First-principles data

anatase titanium dioxide by r²SCAN for the defects, against the other code's G0W0 band edges → p-type limit of EF − EV(G0W0) 1.79 eV, n-type Fermi-level limit below the G₀W₀ conduction band edge -0.90 eV
Au2ZnO4 [Fddd] by r²SCAN for the defects, against the other code's G0W0 band edges → p-type limit of EF − EV(G0W0) 1.20 eV, n-type Fermi-level limit below the G₀W₀ conduction band edge 0.24 eV
tetragonal PTO by r²SCAN for the defects, against the other code's G0W0 band edges → p-type limit of EF − EV(G0W0) 0.64 eV, n-type Fermi-level limit below the G₀W₀ conduction band edge 0.58 eV
CdZnSi2As4 [I-4] by r²SCAN for the defects, against the other code's G0W0 band edges → p-type limit of EF − EV(G0W0) 0.32 eV, n-type Fermi-level limit below the G₀W₀ conduction band edge 0.10 eV
Si5O4Se6 [I-4] by r²SCAN for the defects, against the other code's G0W0 band edges → p-type limit of EF − EV(G0W0) -0.01 eV
NbMg2Li3O6 [Fddd] by r²SCAN for the defects, against the other code's G0W0 band edges → p-type limit of EF − EV(G0W0) 2.67 eV, n-type Fermi-level limit below the G₀W₀ conduction band edge 1.68 eV
CaLaAlO4 [I4mm] by r²SCAN for the defects, against the other code's G0W0 band edges → p-type limit of EF − EV(G0W0) 1.83 eV, n-type Fermi-level limit below the G₀W₀ conduction band edge 0.45 eV
tetragonal arsenic(V) oxide by r²SCAN for the defects, against the other code's G0W0 band edges → p-type limit of EF − EV(G0W0) 2.07 eV, n-type Fermi-level limit below the G₀W₀ conduction band edge -0.89 eV
bixbyite In2O3 [Ia-3] by r²SCAN for the defects, against the other code's G0W0 band edges → p-type limit of EF − EV(G0W0) 1.31 eV, n-type Fermi-level limit below the G₀W₀ conduction band edge -2.29 eV